Q: What does r2SCAN-L give for the neutral Sb vacancy (V_{Sb}) (site 2 of 3) in monoclinic Cu11Sb3 [Pm] (28-atom cell, Cu-rich) (remark: doubtful: it includes the strain energy of another functional's geometry)?
A: The formation energy E_f is 1.42 eV.

Task: estimate the r2SCAN+rVV10 result for Al2Te5 [Cmc21].
Answer: calculated VBM–CBM gap 1.32 eV

Q: What does revTPSS give for Hg on the In site (Hg_{In}) (site 3 of 3) in tetragonal Au4In5Sn3 [I-42m] (20% Hg)?
A: The DOS within ~0.4 eV of EF is 0.329 states/eV per atom.

Q: What does r²SCAN give for Li substituting for Cu in ZrRh2Cu [Fm-3m] (1 in 8)?
A: The substitution energy E_sub is -0.50 eV.

Q: What does MS-PBEl give for cubic YPdAuIn [F-43m]?
A: The DOS within ~0.4 eV of EF is 0.469 states/eV per atom.

Q: What does r²SCAN give for Hf3ZrTi4Ge4 [Amm2]?
A: The D_calc is 8.659 g/cm³, the average nearest-neighbour interatomic distance is 2.719 angstrom, the a-axis lattice constant is 5.355 angstrom, the b is 5.353 angstrom, the c-axis length is 14.84 angstrom and the Hf–neighbour distance averaged over the 5 closest atoms is 2.776 angstrom.

Task: estimate the SevenNet-l3i5 (machine-learned potential) result for Cd4TeSe2S [Cm].
Answer: G_VRH 12.97 GPa, E_VRH 35.40 GPa, highest Γ-point phonon frequency of the simulation cell 235.8 cm-1, ΔE_mix vs. Pmc21 Cd2SeS and Pmc21 Cd2TeSe 11.01 meV/atom, Poisson's ratio (Hill) 0.365 and speed of sound (longitudinal, polycrystalline) 3.410 km/s

Q: What does HSE give for rhombohedral Sr3SnGe2F18 [R32]?
A: The D_calc is 3.739 g/cm³, the average nearest-neighbour interatomic distance is 1.927 angstrom, the a-axis lattice constant is 9.387 angstrom, the c-axis length is 15.17 angstrom, the Sn–neighbour distance averaged over the 6 closest atoms is 1.971 angstrom and the Ge–neighbour distance averaged over the 6 closest atoms is 1.806 angstrom.

Task: estimate the LDA result for Ni on the Fe site (Ni_{Fe}) (12-fold site) in tetragonal Fe5GaP [P4/mmm] (1 in 20) (remark: doubtful: it includes the strain energy of another functional's geometry).
Answer: substitution energy E_sub -0.14 eV

Q: What does HSE12s give for Ge on the Si site (Ge_{Si}) (next to 3 Co, 5 Hf and 1 Si) in monoclinic Hf2CoSi2 [C2/m] (1 in 12)?
A: The DOS within ~0.4 eV of EF is 0.439 states/eV per atom.

Q: What does r²SCAN give for the neutral I vacancy (V_{I}) in orthorhombic EuBrI [Pnma] (24-atom cell)?
A: The total magnetic moment per cell is 57 μ_B and the maximum atom-resolved spin moment is 6.641 μ_B.

Task: estimate the HSE result for Cd on the Mg site (Cd_{Mg}) in tetragonal MgLaCuGa2 [I-4m2] (1 in 5).
Answer: DOS within ~0.4 eV of EF 0.377 states/eV per atom

Q: What does r²SCAN give for Y3AsS2 [Immm]?
A: The a-axis lattice constant is 3.990 angstrom, the b is 5.633 angstrom and the c-axis length is 11.92 angstrom.

Q: What does HSE give for the α-uranium(VI) oxide(10-10) surface [P-3m1] (19.5 Å film)?
A: The average nearest-neighbour interatomic distance is 2.108 angstrom, the film thickness measured between the outermost atomic centers is 18.39 angstrom and the shortest nearest-neighbor distance is 2.017 angstrom.

Task: estimate the rVV10 result for a 2D slab of monoclinic SbSeCl [C2/m] (1 layer).
Answer: energy of cleavage 0.33 J/m^2

Q: What does GGA-PBEsol give for orthorhombic Pt5NiGe3 [Amm2]?
A: The DOS within ~0.2 eV of EF is 0.278 states/eV per atom, the G_VRH is 44.61 GPa, the E_VRH is 124.6 GPa, the Poisson's ratio (Hill) is 0.396, the speed of sound (longitudinal, polycrystalline) is 4.058 km/s and the polycrystalline transverse sound velocity is 1.683 km/s.

Q: What does HSE give for Bi on the Cd site (Bi_{Cd}) in rhombohedral MgCdSeTe [R3m] (1 in 16) (remark: doubtful: the k-mesh, or the interpolation on it, may be too coarse)?
A: The calculated largest spacing between adjacent energy levels near the Fermi level is 1.683 eV, the total magnetic moment per cell is 1 μ_B and the maximum atom-resolved spin moment is 0.008 μ_B.

Task: estimate the HSE result for vanadium on the Zr site in L12 zirconium trialuminide (1 in 8).
Answer: DOS within ~0.4 eV of EF 0.387 states/eV per atom

Task: estimate the HSEsol result for C substituting for N (next to 3 Ta and 3 W) in TaW3N4 [P-6m2] (1 in 16) (remark: doubtful: the cell isn't fully relaxed).
Answer: DOS within ~0.4 eV of EF 0.349 states/eV per atom

Task: estimate the LDA result for tetragonal Ag4Cu [P4/mmm].
Answer: calculated VBM–CBM gap 0.00 eV

Q: What does HSE give for the orthorhombic ScBiO3(100) surface [Pnma] (5.8 Å film)?
A: The ionisation energy is 5.92 eV.

Task: estimate the GGA-PBEsol result for a neutral Ag vacancy (next to 11 Ag and 1 Sc) in ScAg8 [I4/mmm] (27-atom cell).
Answer: DOS within ~0.4 eV of EF 0.477 states/eV per atom

Task: estimate the MACE-MPA-0+D3(BJ) (machine-learned potential) result for hexagonal Al3As2Sb [P6_3mc].
Answer: C44 28.20 GPa, Poisson's ratio (Hill) 0.324, empirical Vickers hardness estimate 4.726 GPa, speed of sound (longitudinal, polycrystalline) 5.494 km/s, polycrystalline transverse sound velocity 2.806 km/s and Debye temperature ΘD from the average sound velocity 322.0 K

Q: What does r²SCAN give for Sr on the Y site (Sr_{Y}) in monoclinic YWN3 [P2_1/m] (1 in 8) (remark: doubtful: the cells may differ in a second way, such as a distortion that only some of them made, so their differences needn't come from the stated change)?
A: The calculated largest spacing between adjacent energy levels near the Fermi level is 1.966 eV.

Task: estimate the MACE-MPA-0 (machine-learned potential) result for a neutral S antisite on the Te site (S_{Te}) in monoclinic Cd4S3Te [Pm] (32-atom cell, from the pure elements).
Answer: formation energy E_f -0.48 eV

Task: estimate the r2SCAN+D3(BJ) result for Ge on the N site (Ge_{N}) in tetragonal AgH4WNS4 [I-4] (1 in 4).
Answer: reflectivity R(λ = 589 nm) 25.95 %, refractive index at a wavelength of 589 nm 3.074, Im(ñ) at 589 nm 0.087, refractive index at a wavelength of 193 nm 1.808 and Im(ñ) at 193 nm 1.149

Q: What does r²SCAN give for the (010) surface of TiAl2 [Pmmn] (3.7 Å film)?
A: The work function φ is 3.76 eV.

Task: estimate the PBEsol+DMFT result for Zr2TiCN2 [P3m1].
Answer: maximum dynamically screened moment of a d shell in the paramagnetic state 0.004 μ_B and maximum instantaneous local moment of a d shell 1.442 μ_B

Task: estimate the GGA-PBEsol result for the neutral Cs vacancy (V_{Cs}) in trigonal CsKCd2P2 [P-3m1] (24-atom cell).
Answer: calculated largest spacing between adjacent energy levels near the Fermi level 0.463 eV and calculated occupied-unoccupied gap 0.000 eV

Q: What does PET-MAD-S 1.6+D3(BJ) (machine-learned potential) give for monoclinic Li2Y2I5Br3 [Cm]?
A: The ΔHf is -1.94 eV per atom.

Q: What does PET-OMat-S (machine-learned potential) give for W on the Cu site (W_{Cu}) in wurtz-stannite MgCu2SiS4 (1 in 8)?
A: The substitution energy E_sub is 4.63 eV.

Task: estimate the r2SCAN+D3(BJ)-ATM result for a neutral Sn vacancy (8-fold site) in In5Ga2Sn4 [C2/m] (33-atom cell).
Answer: DOS within ~0.4 eV of EF 0.443 states/eV per atom